Computed values

Formula & Space group & Functional & Volume [Å³/atom] \\
\hline
CaLa$_{31}$O$_{32}$Se$_{8}$S$_{16}$ & Pmm2 & DFT-r2SCAN & 21 \\
NaTaN$_{2}$ & R-3m & r2SCAN+rVV10 & 12 \\
CsBeSiH5 & P21/c & DFT-r2SCAN & 18 \\
Sc2AuGa & Fm-3m & DFT-r2SCAN & 19 \\